DFT results

single N-for-O substitution in a low-density model of amorphous InGaZnO4 at 4.75 g/cm³, O site, original bond lengths 1.80 Å (Ga), 1.91 Å (Zn), 2.10 Å (Zn), Fermi energy at the CBM, relative to ½N2 and ½O2 by DD-PBE0 (remark: a learned potential made the glass; not checked against measurements, and a related check on crystals missed; a single hole may be bound too weakly; one site in one model) => E^f (q = 0) 4.48 eV
peroxide O-O dimer (self-trapped holes, defect charge +2) in amorphous In-Zn-O (1:3 In:Zn), on atoms within a few Å of an O site at the VBM, initially bonded to Zn (1.93 Å), Zn (2.03 Å) and In (2.09 Å), EF at the CBM, relative to the defect-free film by DD-PBE0 (remark: a learned potential made the glass; not checked against measurements, and a related check on crystals missed; one site in one model) => E^f (q = +2) 2.21 eV
N on O's site in amorphous In-Ga-Zn oxide (In:Ga:Zn = 2:3:1), at an O site originally bonded to Ga at 1.86 Å, In at 2.05 Å, Ga at 2.23 Å, Fermi level at the conduction band minimum, against ½N2 and ½O2 by HISS (remark: a learned potential made the glass; not checked against measurements, and a related check on crystals missed; one site in one model; may include the glass's own relaxation) => E^f (q = +1) 5.70 eV, E^f (q = -1) 3.18 eV
(CH3)3CNH on Si-terminated hexagonal MoSi2(10-11) by r2SCAN+rVV10//rev-vdW-DF2 (remark: the same calculation in rev-vdW-DF2 missed its lab check) => E_form (ref. CH4(g), NH3(g), H2(g)) 1.46 eV
incorporated water (one molecule, as H2O or two hydroxyls) in amorphous In-Ga-Zn-O with [In]:[Ga]:[Zn] = 3:2:1, at a site beside a void where it rests at charge 0 as two hydroxyls, with O bonded to Ga at 1.85 Å, In at 2.07 Å, and O bonded to Ga at 1.98 Å, In at 2.22 Å, In at 2.53 Å, Fermi level at the conduction band minimum, against water vapour by DFT (r2SCAN) (remark: a learned potential made the glass; not checked against measurements, and a related check on crystals missed; without dispersion; one site in one model) => E^f (q = 0) -0.81 eV
Mo(C2H4)Cl4/Mo(110) by optB88-vdW//rev-vdW-DF2 (remark: the same calculation in rev-vdW-DF2 missed its lab check; some starts fell apart, so it may be short-lived) => formation energy w.r.t. Mo(s) + CH4(g) + HCl(g) + H2(g) -4.84 eV
atomic O adsorbed on Ru(0001) precovered with 2.0 tmm per nm², 1.02 nm² cell, tmm: trimethylenemethane by rev-vdW-DF2 (remark: this method missed its lab check on clean surfaces) => E_f (vs. H2O(g), H2(g)) -0.56 eV, adsorption energy relative to that on the clean surface (positive = destabilized) 0.08 eV
CH3NH adsorbed on the Si-terminated NbSi2(10-12) surface by r2SCAN+rVV10//rev-vdW-DF2 (remark: the same calculation in rev-vdW-DF2 missed its lab check) => E_form (ref. CH4(g), NH3(g), H2(g)) -0.41 eV
Zn on Hf's site near the interface of amorphous HfO2 on amorphous InGaZn4O7, 4.7 Å into the amorphous HfO2 from interface 1, at a site bonded to 7 O, Fermi level at the VBM of amorphous InGaZn4O7, against hcp Zn and hcp Hf by hybrid DFT (HSE06) (remark: one site in one model; its depth differs with its charge; a hybrid's energy for a metal is a doubtful reference; not checked against measurements) => defect formation energy E_f for q = -2 11.90 eV
F_O in amorphous In-Ga-Zn-O (In:Ga:Zn = 1:3:2), EF = E_CBM, chemical potentials from ½F2 and ½O2, O site with bonds of 1.85 Å to Ga, 2.06 and 2.12 Å to In and 2.47 Å to Zn before substitution by HSE06 (relaxed in HSE06) (remark: a learned potential made the glass; not checked against measurements; one site in one model; the ion has left its site, so it's more like an interstitial near a neutral vacancy) => E^f (q = -1) 0.60 eV
O at an interstitial site in amorphous In-Ga-Zn oxide (In:Ga:Zn = 1:3:6 at. ratio), at a site where it rests at charge 0 as a peroxide ion, with O bonded to Zn at 2.04 Å, In at 2.27 Å, Zn at 2.34 Å, and O bonded to Zn at 1.99 Å, Zn at 2.12 Å, Fermi level at the conduction band minimum, against ½O2 by HSE06 (relaxed in HSE06) (remark: a learned potential made the glass; not checked against measurements, and a related check on crystals missed; one site in one model) => E^f (q = 0) 1.00 eV, E^f (q = -1) 0.07 eV, E^f (q = -2) -1.20 eV
an O vacancy holding one H in amorphous In-Ga oxide (In:Ga = 1:2), mean over 3 sites with 2 In + 1 Ga around the site, Fermi level at the conduction band minimum, against ½O2 and ½H2 by hybrid DFT (HSE06) (remark: a learned potential made the glass; not checked against measurements) => E^f (q = +1) 3.39 eV
interstitial O in amorphous Ga-Zn oxide (Ga:Zn = 1:2), at a site where it rests at charge 0 as a peroxide ion, with O bonded to Ga at 1.89 Å, Zn at 1.98 Å, and O bonded to Zn at 1.96 Å, Zn at 1.98 Å, Fermi level at the conduction band minimum, against ½O2 by hybrid DFT (HSE06) (remark: a learned potential made the glass; not checked against measurements, and a related check on crystals missed; one site in one model) => E^f (q = 0) 0.76 eV, E^f (q = -2) -1.91 eV
CH2NH2* on Si-terminated t-WSi2(112) by r2SCAN+rVV10//rev-vdW-DF2 (remark: the same calculation in rev-vdW-DF2 missed its lab check) => E_form (ref. CH4(g), NH3(g), H2(g)) 0.33 eV
CNH* on Al/Rh-terminated RhAl(110) by rev-vdW-DF2 (remark: this method missed its lab check) => E_form (ref. CH4(g), NH3(g), H2(g)) 1.85 eV
Co(CO)(NO)/Co(0001) by RPBE//rev-vdW-DF2 (remark: the same calculation in rev-vdW-DF2 missed its lab check; a ligand is bound by another atom than usual) => energy of formation from Co(s), CH4(g), H2O(g), NH3(g) and H2(g) 4.80 eV
CH3CCHC on the Ni/Si-terminated NiSi(010) surface (b < a < c setting) by RPBE//rev-vdW-DF2 (remark: the same calculation in rev-vdW-DF2 missed its lab check) => E_f (vs. CH4(g), H2(g)) 4.84 eV
cyclo[CH2CH2CHCHCH] adsorbate on the Si-terminated (111) surface of NiSi2 by RPBE//rev-vdW-DF2 (remark: the same calculation in rev-vdW-DF2 missed its lab check) => E_f (vs. CH4(g), H2(g)) 5.63 eV
V_O near the a-SiO2/a-InGaZnO4 interface, model 2, site with 1 Ga, 2 In and 1 Zn neighbors in amorphous InGaZnO4, 2.1 Å away from interface 2, electron chemical potential at the a-InGaZnO4 VBM, with respect to O2 molecules by hybrid DFT (HSE06) (remark: one site in one model; not converged with the cell's size; a lower structure may be missing; not checked against measurements) => defect formation energy E_f for q = +2 -2.49 eV
Rh(PF3)4 adsorbed on Rh(111) by optB88-vdW//rev-vdW-DF2 (remark: the same calculation in rev-vdW-DF2 missed its lab check; some starts fell apart, so it may be short-lived) => formation energy w.r.t. Rh(s) + HF(g) + PH3(g) + H2(g) -10.00 eV
SiHBr adsorbed on Si/Ti-terminated C54-TiSi2(131) (axes a < b < c) by optB88-vdW//rev-vdW-DF2 (remark: the same calculation in rev-vdW-DF2 missed its lab check; some starts fell apart, so it may be short-lived) => E_form (ref. SiH4(g), HBr(g), H2(g)) -2.40 eV
Ta(CH3) adsorbed on Al-terminated Al3Ta(110) by r2SCAN+rVV10//rev-vdW-DF2 (remark: the same calculation in rev-vdW-DF2 missed its lab check) => formation energy with Ta(s), CH4(g) and H2(g) as reference states 2.16 eV
CH3N(CH)CHCHN(CH2)CH2 on δ-Ni2Si(100), Ni-terminated, in the b < a < c axis setting by RPBE//rev-vdW-DF2 (remark: the same calculation in rev-vdW-DF2 missed its lab check) => E_form (ref. CH4(g), NH3(g), H2(g)) 9.59 eV
cyclo[C(CH3)CH2CH2CH2CH2] adsorbed on Pt(111) by r2SCAN+rVV10//rev-vdW-DF2 (remark: the same calculation in rev-vdW-DF2 missed its lab check) => E_f (vs. CH4(g), H2(g)) 3.96 eV